First-principles data

Calculations on YMn2B2 (space group I4/mmm) with PBEsol+DMFT yield a maximum long-time d-shell magnetic moment in the paramagnetic phase of 1.088 μB and a maximum equal-time d-shell moment of 2.206 μB.
Calculations on Te_S^{0} (site 1 of 3) in Cd4Hg2S5Te (space group C222, no. 21) (cell size N_atoms = 24) with DFT (r2SCAN) yield an average outward movement of the atoms coordinating the defect site of 0.196 Å and a maximum displacement of a host atom from its unrelaxed position of 0.255 Å.
With DFT-PBEsol, we obtain for the (1 0 1) surface plane of Ta4FeZn (space group P4/mcc, no. 124) (thickness t = 5.8 Å) a surface energy per unit area of 2.79 J m⁻².
Calculations on Mg_La^{0} in MgLa2MoO6 (space group R-3, no. 148) (cell size N_atoms = 30) with r2SCAN+D3(BJ)-ATM yield an electronic density of states near the Fermi level (within about 0.4 eV) of 0.228 states/eV per atom, a spin polarisation near the Fermi level of 99.89 %, a total magnetic moment per cell of 5 μB and a largest on-site spin moment of 1.013 μB.
With optB88-vdW, we obtain for TaNb3C2N2 (space group P-6m2, no. 187) an electronic density of states near the Fermi level (within about 0.2 eV) of 0.410 states/eV per atom.
With hybrid DFT (HSE06), we obtain for a sheet of Sb2SeTe2 a calculated widest gap in the density of states around EF of 0.927 eV and a calculated occupied-unoccupied gap of 0.927 eV.
Calculations on C_B^{0} in MgB2C2 (space group Pnnm, no. 58) (cell size N_atoms = 60) with hybrid DFT (HSE06) (remark: doubtful) yield a total magnetic moment per cell of 1 μB.
Calculations on the (0 0 1) surface plane of MgZrRh (space group Pnma, no. 62) (thickness t = 12.2 Å) with DFT (LDA) yield a calculated Eg of 0.00 eV.